Simulation summary

clean Si(100)-p(2×2) with buckled dimers, intact adsorbed MeNH2, surface coverage 0.85 nm⁻² by r2SCAN on r2SCAN+rVV10 geometries → vacuum level with the adsorbate relative to that of the adsorbate-free surface -0.94 eV
clean amorphous InGaZnO4, intact adsorbed H2O2, surface coverage 0.86 nm⁻² by r2SCAN on r2SCAN+rVV10 geometries (remark: one small patch, and a learned potential made the glass; at best metastable, as a reacted form is lower) → vacuum level with the adsorbate relative to that of the adsorbate-free surface -0.19 eV
amorphous SiO2 with 4.1 Si-CH3 per nm², intact adsorbed Hf(OMe)4, coverage 0.69 per nm² by r2SCAN on r2SCAN+rVV10 geometries (remark: one small patch, and a learned potential made the glass) → vacuum level with the adsorbate relative to that of the adsorbate-free surface -0.54 eV
clean monoclinic ZrO2(-111) surface, reacted AlCl3 (split into AlCl2 (on O and Zr) and Cl (on Zr)), surface coverage 0.75 nm⁻² by r2SCAN on r2SCAN+rVV10 geometries (remark: other products may be lower) → vacuum level with the adsorbate relative to that of the adsorbate-free surface 0.84 eV
hydroxyl-covered monoclinic HfO2(-111) with OH densities of 2.3 nm⁻² (terminal) and 2.3 nm⁻² (bridging), intact adsorbed Hf(NMe2)4, surface coverage 0.76 nm⁻² by r2SCAN on r2SCAN+rVV10 geometries (remark: at best metastable, as a reacted form is lower) → vacuum level with the adsorbate relative to that of the adsorbate-free surface -0.61 eV
hydroxylated α-Al2O3(0001), with 15.3 bridging OH per nm², intact adsorbed Hf(OMe)4, coverage 0.73 per nm² by r2SCAN on r2SCAN+rVV10 geometries → vacuum level with the adsorbate relative to that of the adsorbate-free surface 0.79 eV
Si3N4(0001) (β phase, NH2: 6.0 nm⁻², NH: 6.0 nm⁻²), intact adsorbed acetic acid, surface coverage 0.67 nm⁻² by r2SCAN on r2SCAN+rVV10 geometries → vacuum level with the adsorbate relative to that of the adsorbate-free surface 0.38 eV
(0001) surface of 4H-SiC with every top-layer Si atom terminated by a single OH, intact adsorbed HfI4, surface coverage 1.02 nm⁻² by r2SCAN on r2SCAN+rVV10 geometries (remark: an idealized termination) → vacuum level with the adsorbate relative to that of the adsorbate-free surface 1.85 eV
bare Si0.5Ge0.5(100) slab with surface dimers buckled in a p(2 × 2) pattern, intact adsorbed pyridine, surface coverage 0.82 nm⁻² by r2SCAN on r2SCAN+rVV10 geometries (remark: one random arrangement of the alloy) → vacuum level with the adsorbate relative to that of the adsorbate-free surface -1.29 eV
bare MgO(100), reacted HBr (split into Br (on Mg) and H (on O)), coverage 0.71 per nm² by r2SCAN on r2SCAN+rVV10 geometries (remark: other products may be lower) → vacuum level with the adsorbate relative to that of the adsorbate-free surface 0.98 eV